Computed values

ScTe3 (Cmcm), spin-orbit: if heavy; Eliashberg theory (on r2SCAN's linear response, with PBEsol's spin-orbit correction); superconducting temperature by isotropic Eliashberg theory: 0.8 K; superconducting temperature by anisotropic Eliashberg theory in r2SCAN, with any correction for spin-orbit coupling: 0.9 K; electron-phonon coupling λ: 0.50; logarithmic mean energy of the phonons that couple in r2SCAN, with any correction for spin-orbit coupling: 11.0 meV; Sommerfeld coefficient γ in r2SCAN, with any correction for spin-orbit coupling: 2.66 mJ/(mol K²); London penetration depth without defects in r2SCAN, with any correction for spin-orbit coupling: 41 nm